Relaxed structures from a DFT study of the etch step *SbH + HBr(g) → Br (on 1 Ga) + *SbH-H (HBr splitting its H-Br bond; once the site has reacted with 1 HBr) on bare GaSb(110)

They can include metastable forms, forms that only their symmetry keeps from distorting, and reference structures, such as a clean host or a free molecule. Many lattices were held, and may come from another functional. Learned potentials proposed many of the starting structures, and made any amorphous part.

A slab (1 Br, 30 Ga, 1 H and 30 Sb atoms), relaxed in r2SCAN+rVV10 with the first 24 atoms held:
62
Lattice="12.9496 0 0 0 12.209 0 0 0 27.5" pbc="T T F"
Sb 2.157 4.775 6.002
Sb 6.475 4.777 6
Sb 10.793 4.775 6.002
Sb 2.159 10.876 6
Sb 6.475 10.875 6
Sb 10.791 10.876 6
Ga 0 3.484 6.759
Ga 4.317 3.487 6.758
Ga 8.633 3.487 6.758
Ga 0 9.585 6.756
Ga 4.316 9.586 6.758
Ga 8.633 9.586 6.758
Sb 0 1.48 8.437
Sb 4.318 1.482 8.436
Sb 8.632 1.482 8.436
Ga 2.156 6.043 8.356
Ga 6.475 6.041 8.355
Ga 10.794 6.043 8.356
Sb 0 7.59 8.443
Sb 4.316 7.584 8.438
Sb 8.634 7.584 8.438
Ga 2.16 12.147 8.351
Ga 6.475 12.145 8.352
Ga 10.789 12.147 8.351
Ga 0.01 3.021 10.603
Ga 4.303 3.017 10.604
Ga 8.641 3.037 10.588
Sb 2.16 4.573 10.586
Sb 6.467 4.558 10.56
Sb 10.802 4.568 10.592
Ga 4.313 9.138 10.597
Ga 8.634 9.144 10.596
Ga 12.948 9.131 10.598
Sb 2.152 10.682 10.589
Sb 6.472 10.691 10.605
Sb 10.799 10.68 10.583
Sb 8.638 1.434 12.711
Ga 6.46 6.107 12.71
Sb 0.006 7.569 12.744
Sb 8.649 7.581 12.747
Sb 0.013 1.482 12.767
Sb 4.296 1.511 12.764
Ga 2.151 5.999 12.839
Ga 10.801 6.026 12.826
Sb 4.281 7.596 12.759
Ga 2.178 12.133 12.831
Ga 10.813 12.126 12.823
Ga 6.427 12.144 12.86
Ga 8.827 3.377 14.428
Ga 4.299 9.612 14.44
Ga 8.611 9.598 14.417
Ga 12.944 9.583 14.416
Ga 0.032 3.488 14.465
Sb 6.428 4.424 14.771
Ga 4.072 3.059 14.898
Sb 2.146 4.823 15.223
Sb 10.832 4.803 15.228
Sb 2.132 10.888 15.202
Sb 6.47 10.885 15.215
Sb 10.782 10.868 15.18
H 6.604 5.497 16.091
Br 4.282 1.719 16.82

A slab (2 Br, 30 Ga, 2 H and 30 Sb atoms), relaxed in r2SCAN+rVV10 with the first 24 atoms held:
64
Lattice="12.9496 0 0 0 12.209 0 0 0 27.5" pbc="T T F"
Sb 2.157 4.775 6.002
Sb 6.475 4.777 6
Sb 10.793 4.775 6.002
Sb 2.159 10.876 6
Sb 6.475 10.875 6
Sb 10.791 10.876 6
Ga 0 3.484 6.759
Ga 4.317 3.487 6.758
Ga 8.633 3.487 6.758
Ga 0 9.585 6.756
Ga 4.316 9.586 6.758
Ga 8.633 9.586 6.758
Sb 0 1.48 8.437
Sb 4.318 1.482 8.436
Sb 8.632 1.482 8.436
Ga 2.156 6.043 8.356
Ga 6.475 6.041 8.355
Ga 10.794 6.043 8.356
Sb 0 7.59 8.443
Sb 4.316 7.584 8.438
Sb 8.634 7.584 8.438
Ga 2.16 12.147 8.351
Ga 6.475 12.145 8.352
Ga 10.789 12.147 8.351
Sb 6.475 4.551 10.545
Ga 0.003 3.012 10.607
Ga 4.308 3.009 10.61
Ga 8.648 3.021 10.605
Sb 2.158 4.559 10.591
Sb 10.801 4.564 10.594
Ga -0.001 9.121 10.613
Ga 4.299 9.16 10.583
Ga 8.65 9.16 10.583
Sb 2.14 10.691 10.589
Sb 6.474 10.689 10.604
Sb 10.808 10.692 10.591
Ga 6.475 6.19 12.617
Sb 8.629 1.469 12.75
Sb 4.261 7.597 12.722
Sb 8.688 7.596 12.723
Sb 4.308 1.479 12.764
Sb 12.948 1.483 12.778
Sb 0.005 7.541 12.758
Ga 2.156 12.136 12.835
Ga 10.786 12.137 12.837
Ga 2.154 5.969 12.855
Ga 10.802 5.981 12.855
Ga 6.463 12.134 12.863
Ga 4.3 9.583 14.426
Ga 8.635 9.579 14.428
Ga 12.946 9.553 14.431
Ga 0.005 3.467 14.503
Ga 8.756 3.229 14.703
Sb 6.461 4.564 14.669
Ga 4.189 3.177 14.778
Sb 6.469 10.831 15.206
Sb 2.143 10.866 15.194
Sb 10.796 10.862 15.195
Sb 2.153 4.778 15.25
Sb 10.805 4.781 15.251
H 6.488 5.574 16.048
Br 4.744 1.849 16.838
H 6.567 1.87 16.776
Br 8.194 1.865 16.854

A slab (2 Br, 30 Ga, 2 H and 30 Sb atoms), relaxed in r2SCAN+rVV10 with the first 24 atoms held:
64
Lattice="12.9496 0 0 0 12.209 0 0 0 27.5" pbc="T T F"
Sb 2.157 4.775 6.002
Sb 6.475 4.777 6
Sb 10.793 4.775 6.002
Sb 2.159 10.876 6
Sb 6.475 10.875 6
Sb 10.791 10.876 6
Ga 0 3.484 6.759
Ga 4.317 3.487 6.758
Ga 8.633 3.487 6.758
Ga 0 9.585 6.756
Ga 4.316 9.586 6.758
Ga 8.633 9.586 6.758
Sb 0 1.48 8.437
Sb 4.318 1.482 8.436
Sb 8.632 1.482 8.436
Ga 2.156 6.043 8.356
Ga 6.475 6.041 8.355
Ga 10.794 6.043 8.356
Sb 0 7.59 8.443
Sb 4.316 7.584 8.438
Sb 8.634 7.584 8.438
Ga 2.16 12.147 8.351
Ga 6.475 12.145 8.352
Ga 10.789 12.147 8.351
Sb 6.475 4.552 10.546
Ga 0 3.009 10.608
Ga 4.306 3.016 10.606
Ga 8.645 3.017 10.607
Sb 2.153 4.561 10.592
Sb 10.797 4.562 10.593
Ga 0 9.115 10.614
Ga 4.297 9.161 10.578
Ga 8.653 9.161 10.579
Sb 2.138 10.69 10.589
Sb 6.475 10.687 10.603
Sb 10.812 10.69 10.589
Ga 6.474 6.197 12.615
Sb 4.315 1.467 12.749
Sb 4.257 7.598 12.721
Sb 8.691 7.6 12.723
Sb 0.001 1.478 12.778
Sb 8.637 1.473 12.753
Sb 0 7.538 12.759
Ga 2.16 12.133 12.836
Ga 10.791 12.134 12.836
Ga 2.151 5.971 12.855
Ga 10.797 5.971 12.856
Ga 6.479 12.132 12.86
Ga 4.305 9.578 14.429
Ga 8.642 9.584 14.43
Ga 12.946 9.556 14.427
Ga 12.945 3.457 14.504
Ga 4.19 3.201 14.72
Ga 8.753 3.196 14.738
Sb 6.472 4.565 14.662
Sb 2.147 4.77 15.247
Sb 10.798 4.773 15.249
Sb 6.472 10.832 15.205
Sb 2.146 10.862 15.195
Sb 10.801 10.868 15.197
H 6.462 5.558 16.053
Br 4.748 1.863 16.844
H 6.432 1.873 16.768
Br 8.18 1.855 16.826

A slab (2 Br, 30 Ga, 2 H and 30 Sb atoms), relaxed in r2SCAN+rVV10 with the first 24 atoms held:
64
Lattice="12.9496 0 0 0 12.209 0 0 0 27.5" pbc="T T F"
Sb 2.157 4.775 6.002
Sb 6.475 4.777 6
Sb 10.793 4.775 6.002
Sb 2.159 10.876 6
Sb 6.475 10.875 6
Sb 10.791 10.876 6
Ga 0 3.484 6.759
Ga 4.317 3.487 6.758
Ga 8.633 3.487 6.758
Ga 0 9.585 6.756
Ga 4.316 9.586 6.758
Ga 8.633 9.586 6.758
Sb 0 1.48 8.437
Sb 4.318 1.482 8.436
Sb 8.632 1.482 8.436
Ga 2.156 6.043 8.356
Ga 6.475 6.041 8.355
Ga 10.794 6.043 8.356
Sb 0 7.59 8.443
Sb 4.316 7.584 8.438
Sb 8.634 7.584 8.438
Ga 2.16 12.147 8.351
Ga 6.475 12.145 8.352
Ga 10.789 12.147 8.351
Ga 4.318 2.999 10.622
Ga 8.634 3.029 10.597
Ga 12.946 3.03 10.597
Sb 2.167 4.557 10.569
Sb 6.467 4.562 10.571
Sb 10.791 4.57 10.597
Ga 0.001 9.133 10.607
Ga 8.628 9.13 10.605
Ga 4.315 9.165 10.569
Sb 2.15 10.695 10.597
Sb 6.481 10.695 10.599
Sb 10.789 10.663 10.572
Sb 0.002 1.411 12.705
Sb 8.625 1.413 12.708
Ga 2.213 6.157 12.682
Ga 6.426 6.168 12.682
Sb 4.314 1.453 12.772
Ga 10.794 6.029 12.828
Sb 8.647 7.597 12.783
Sb 12.944 7.593 12.781
Sb 4.317 7.728 12.759
Ga 10.788 12.09 12.814
Ga 2.183 12.07 12.902
Ga 6.446 12.069 12.904
Ga 8.806 3.342 14.43
Ga 12.765 3.337 14.427
Ga 0.039 9.611 14.472
Ga 8.604 9.612 14.478
Sb 2.151 4.506 14.777
Sb 6.47 4.509 14.774
Ga 4.311 2.959 14.937
Ga 4.319 9.311 14.898
Sb 10.797 10.88 15.186
Sb 10.789 4.798 15.26
Sb 2.179 10.871 15.257
Sb 6.459 10.869 15.258
H 1.971 5.483 16.157
H 6.641 5.483 16.158
Br 4.303 7.626 16.6
Br 4.315 1.789 16.945

A slab (2 Br, 30 Ga, 2 H and 30 Sb atoms), relaxed in r2SCAN+rVV10 with the first 24 atoms held:
64
Lattice="12.9496 0 0 0 12.209 0 0 0 27.5" pbc="T T F"
Sb 2.157 4.775 6.002
Sb 6.475 4.777 6
Sb 10.793 4.775 6.002
Sb 2.159 10.876 6
Sb 6.475 10.875 6
Sb 10.791 10.876 6
Ga 0 3.484 6.759
Ga 4.317 3.487 6.758
Ga 8.633 3.487 6.758
Ga 0 9.585 6.756
Ga 4.316 9.586 6.758
Ga 8.633 9.586 6.758
Sb 0 1.48 8.437
Sb 4.318 1.482 8.436
Sb 8.632 1.482 8.436
Ga 2.156 6.043 8.356
Ga 6.475 6.041 8.355
Ga 10.794 6.043 8.356
Sb 0 7.59 8.443
Sb 4.316 7.584 8.438
Sb 8.634 7.584 8.438
Ga 2.16 12.147 8.351
Ga 6.475 12.145 8.352
Ga 10.789 12.147 8.351
Ga 0.007 3.019 10.601
Ga 4.305 3.009 10.607
Ga 8.638 3.032 10.591
Sb 2.161 4.566 10.584
Sb 6.465 4.554 10.559
Sb 10.798 4.567 10.591
Ga 0.002 9.13 10.601
Ga 4.311 9.146 10.591
Ga 8.634 9.152 10.596
Sb 2.15 10.687 10.59
Sb 6.471 10.697 10.61
Sb 10.804 10.681 10.585
Sb 8.647 1.429 12.715
Ga 6.455 6.114 12.701
Sb 0.01 7.559 12.745
Sb 4.278 7.604 12.741
Sb 8.645 7.585 12.745
Sb 0.018 1.49 12.767
Sb 4.299 1.502 12.769
Ga 2.161 5.994 12.832
Ga 10.794 6.029 12.822
Ga 2.171 12.133 12.836
Ga 10.824 12.125 12.827
Ga 6.435 12.143 12.874
Ga 8.84 3.372 14.429
Ga 8.613 9.587 14.432
Ga 12.948 9.56 14.429
Ga 0.037 3.498 14.462
Ga 4.284 9.535 14.528
Sb 6.444 4.429 14.763
Ga 4.099 3.053 14.899
Sb 2.166 4.816 15.215
Sb 10.838 4.811 15.228
Sb 2.122 10.89 15.194
Sb 6.467 10.869 15.216
Sb 10.788 10.859 15.181
H 6.631 5.487 16.093
Br 4.314 1.722 16.831
Br 4.201 7.744 16.963
H 4.934 8.796 17.594

A slab (2 Br, 30 Ga, 2 H and 30 Sb atoms), relaxed in r2SCAN+rVV10 with the first 24 atoms held:
64
Lattice="12.9496 0 0 0 12.209 0 0 0 27.5" pbc="T T F"
Sb 2.157 4.775 6.002
Sb 6.475 4.777 6
Sb 10.793 4.775 6.002
Sb 2.159 10.876 6
Sb 6.475 10.875 6
Sb 10.791 10.876 6
Ga 0 3.484 6.759
Ga 4.317 3.487 6.758
Ga 8.633 3.487 6.758
Ga 0 9.585 6.756
Ga 4.316 9.586 6.758
Ga 8.633 9.586 6.758
Sb 0 1.48 8.437
Sb 4.318 1.482 8.436
Sb 8.632 1.482 8.436
Ga 2.156 6.043 8.356
Ga 6.475 6.041 8.355
Ga 10.794 6.043 8.356
Sb 0 7.59 8.443
Sb 4.316 7.584 8.438
Sb 8.634 7.584 8.438
Ga 2.16 12.147 8.351
Ga 6.475 12.145 8.352
Ga 10.789 12.147 8.351
Sb 6.475 4.55 10.544
Ga 0 3.011 10.608
Ga 4.308 3.011 10.608
Ga 8.647 3.019 10.607
Sb 2.156 4.558 10.589
Sb 10.798 4.564 10.594
Ga 12.948 9.117 10.614
Ga 4.296 9.161 10.579
Ga 8.651 9.161 10.581
Sb 2.137 10.69 10.589
Sb 6.474 10.688 10.602
Sb 10.81 10.692 10.591
Ga 6.474 6.194 12.612
Sb 4.257 7.595 12.718
Sb 8.688 7.602 12.725
Sb 0.001 1.482 12.78
Sb 4.311 1.474 12.758
Sb 8.634 1.471 12.752
Sb 0.002 7.539 12.758
Ga 2.159 12.134 12.836
Ga 10.791 12.136 12.837
Ga 2.152 5.966 12.851
Ga 10.796 5.979 12.854
Ga 6.469 12.134 12.859
Ga 0.001 9.554 14.428
Ga 4.304 9.575 14.425
Ga 8.64 9.585 14.431
Ga 0.002 3.469 14.502
Ga 8.752 3.215 14.717
Sb 6.465 4.566 14.663
Ga 4.188 3.188 14.752
Sb 2.151 4.779 15.249
Sb 10.799 4.779 15.248
Sb 6.469 10.832 15.204
Sb 2.148 10.864 15.195
Sb 10.803 10.865 15.196
H 6.477 5.568 16.048
Br 4.746 1.863 16.839
H 6.513 1.881 16.778
Br 8.183 1.866 16.848

A slab (2 Br, 30 Ga, 2 H and 30 Sb atoms), relaxed in r2SCAN+rVV10 with the first 24 atoms held:
64
Lattice="12.9496 0 0 0 12.209 0 0 0 27.5" pbc="T T F"
Sb 2.157 4.775 6.002
Sb 6.475 4.777 6
Sb 10.793 4.775 6.002
Sb 2.159 10.876 6
Sb 6.475 10.875 6
Sb 10.791 10.876 6
Ga 0 3.484 6.759
Ga 4.317 3.487 6.758
Ga 8.633 3.487 6.758
Ga 0 9.585 6.756
Ga 4.316 9.586 6.758
Ga 8.633 9.586 6.758
Sb 0 1.48 8.437
Sb 4.318 1.482 8.436
Sb 8.632 1.482 8.436
Ga 2.156 6.043 8.356
Ga 6.475 6.041 8.355
Ga 10.794 6.043 8.356
Sb 0 7.59 8.443
Sb 4.316 7.584 8.438
Sb 8.634 7.584 8.438
Ga 2.16 12.147 8.351
Ga 6.475 12.145 8.352
Ga 10.789 12.147 8.351
Ga 0.006 3.004 10.609
Ga 4.303 3.008 10.61
Ga 8.651 3.027 10.601
Sb 6.471 4.546 10.555
Sb 2.158 4.556 10.58
Sb 10.803 4.555 10.58
Ga -0.001 9.125 10.603
Ga 4.305 9.172 10.57
Ga 8.638 9.151 10.598
Sb 2.136 10.693 10.585
Sb 6.477 10.705 10.618
Sb 10.805 10.681 10.585
Ga 6.467 6.202 12.616
Sb 8.633 1.461 12.729
Sb -0.001 7.528 12.72
Sb 4.251 7.621 12.717
Sb 4.299 1.48 12.76
Sb 12.948 1.481 12.783
Ga 2.152 5.978 12.826
Ga 10.797 5.972 12.824
Sb 8.686 7.595 12.754
Ga 2.16 12.126 12.838
Ga 10.791 12.118 12.834
Ga 6.457 12.131 12.905
Ga 0.002 9.538 14.38
Ga 4.308 9.606 14.435
Ga 8.628 9.601 14.444
Ga 0.016 3.5 14.467
Sb 6.093 4.66 14.745
Ga 9.24 2.828 14.877
Ga 3.958 2.976 14.901
H 7.653 3.915 15.014
Sb 2.127 4.827 15.223
Sb 10.849 4.835 15.237
Sb 10.823 10.844 15.186
Sb 2.125 10.855 15.192
Sb 6.469 10.861 15.253
H 6.226 5.681 16.11
Br 8.773 1.629 16.811
Br 4.301 1.702 16.832
